First-principles data

Q: What does PET-OMat-S (machine-learned potential) give for Ba2Ir3Pt [No. 15]?
A: The mean atomic volume is 21 Å³/atom.